Simulation summary

## Al-doped InP (F-43m, 3.1×10²⁰ cm⁻³, 1.56% of In sites substituted), periodically repeated neutral dopants, r2SCAN+rVV10 lattice constants of the pristine host, site symmetry -43m
DFT-r2SCAN results
remark: not checked against measurements
average bond length around Al: 2.398 Å
off-site displacement of the aluminum atom: 0.00 Å
mean undoped-host bond length at the substitution site: 2.549 Å